Co3 Cu1 Mn1 Zr1 (R3m) was studied in DFT-LDA, where its net magnetization equals 0.65 Bohr magnetons per atom.

Sr2CoCu (R3m) was studied in DFT-LDA, where its net magnetization equals 0.00 Bohr magnetons per atom.

Within optPBE-vdW, Ag1 Cr1 Te4 (P2/m) (remark: not the ground state) is found to have a net magnetization of 0.45 Bohr magnetons per atom.

Fe3 Li1 Na2 O6 (C2/m) was studied in r2SCAN meta-GGA, where its net magnetization equals 1.25 Bohr magnetons per atom.

Ag1 Ni1 (R3̄m) was studied in TM (remark: doubtful), where its net magnetization equals 0.28 Bohr magnetons per atom.

Al1 Co2 Si1 (P4/mmm) was studied in LDA (VWN), where its net magnetization equals 0.21 Bohr magnetons per atom.

Within DFT (PBEsol), Ge1 Ni1 Pt1 (F4̄3m) (on the lattice of PdPtGe) is found to have a net magnetization of 0.00 Bohr magnetons per atom.

Within DFT-LDA, C1 N4 Ti5 (P6̄m2) is found to have a net magnetization of 0.00 Bohr magnetons per atom.

Within r2SCAN+SOC, NiO (nickel oxide) (R3̄m) is found to have a net magnetization of 0.00 Bohr magnetons per atom.

Within HSE06 hybrid DFT, TaIrCoAl (R3m) is found to have a net magnetization of 0.00 Bohr magnetons per atom.

Mn1 Ni5 P1 (P4/mmm) was studied in DFT (PBEsol), where its net magnetization equals 0.60 Bohr magnetons per atom.

Within MGGAC, 1T-vanadium diselenide (-2% uniaxial strain along [0001]) is found to have a net magnetization of 0.35 Bohr magnetons per atom.

Within r2SCAN meta-GGA, Ca1 F10 Sr1 Ti2 (C2) is found to have a net magnetization of 0.14 Bohr magnetons per atom.

Within r2SCAN meta-GGA, magnetite (iron(II,III) oxide) (Fd3̄m) (+3% uniaxial strain along [001]) is found to have a net magnetization of 2.00 Bohr magnetons per atom. In the lab, unstrained Fe3O4 (magnetite, Fd-3m) shows a saturation moment per atom of 0.586 μB (0 K).

paramontroseite vanadium dioxide (+2.4% biaxial strain in the (010) plane) was studied in HSE12s, where its net magnetization equals 0.33 Bohr magnetons per atom.

Ni2 Pt7 (P3̄1m) (at 2.5 GPa) was studied in r2SCAN+rVV10, where its net magnetization equals 0.44 Bohr magnetons per atom.

Within WC, C1 Mn3 Zn1 (Pm3̄m) is found to have a net magnetization of 1.42 Bohr magnetons per atom. In the lab, it shows a saturation moment per atom of 0.6 μB (perovskite).

Within DFT (PBEsol), Fe1 Ga1 In1 Mn1 (Pmmm) (-3% biaxial strain in the (010) plane, other dimensions held) is found to have a net magnetization of 1.10 Bohr magnetons per atom.

Ag2 Cr1 O2 (P3̄m1) was studied in DFT (PBEsol), where its net magnetization equals 0.54 Bohr magnetons per atom.

Co3 Fe2 Mn1 (P4mm) was studied in r2SCAN+rVV10, where its net magnetization equals 2.41 Bohr magnetons per atom.

Within HSEsol, Ca2 Ir1 Ni1 (R3m) is found to have a net magnetization of 0.06 Bohr magnetons per atom.

Within vdW-DF2, FeRh2In (P4/mmm) (at 9 GPa) is found to have a net magnetization of 1.05 Bohr magnetons per atom.

Within DFT-LDA, ScVO2Cl2 (Pmm2) is found to have a net magnetization of 0.33 Bohr magnetons per atom.

γ′-trinickel aluminide (+1% uniaxial strain along [001]) was studied in revTPSS, where its net magnetization equals 0.20 Bohr magnetons per atom. As measured, unstrained Ni3Al (L12, Pm-3m) has a saturation moment per atom of 0.0575 μB.

Within r2SCAN+SOC, Cu1 O2 S1 Si1 (Pmc2₁) is found to have a net magnetization of 0.08 Bohr magnetons per atom.

Within r2SCAN meta-GGA, Pt2CoIn (P4/mmm) (on the lattice of Pt2AuIn) is found to have a net magnetization of 0.53 Bohr magnetons per atom.

Within revTPSS, Co3 Mn1 Se4 (P4̄3m) (remark: doubtful: the run may have ended in a false, metastable or unconverged electronic or spin state) is found to have a net magnetization of 1.17 Bohr magnetons per atom.

Within PBEsol+SOC, Fe2Co (P-3m1) (-3% biaxial strain in the (0001) plane) is found to have a net magnetization of 2.27 Bohr magnetons per atom.

MoFe5 (C2/m) was studied in DFT (PBEsol), where its net magnetization equals 1.68 Bohr magnetons per atom.

Fe5 Hf1 (F4̄3m) (+3.6% uniaxial strain along [110]) was studied in HSE06 hybrid DFT, where its net magnetization equals 2.05 Bohr magnetons per atom.

YMnF6 (Fm-3m) was studied in DFT-LDA, where its net magnetization equals 0.50 Bohr magnetons per atom.

PdNiF6 (R-3) (+1.5% shear strain between [0001] and [11-20]) was studied in r2SCAN meta-GGA, where its net magnetization equals 0.25 Bohr magnetons per atom. Experimentally, unstrained PdNiF6 (LiSbF6 type, R-3) has a saturation moment per atom of 0.177 μB (4.2 K, magnetization vs 1/H).